r2SCAN+rVV10 predicts that Sr₂PdAuSb₂ (P-6m2, hexagonal) has a ratio of absorption cross-section to particle volume for a small sphere suspended in water at wavelengths of 400 to 700 nm of 18 μm²/μm³ and a ratio of absorption cross-section to particle volume for a small sphere suspended in water at wavelengths of 700 to 1350 nm of 8.7 μm²/μm³.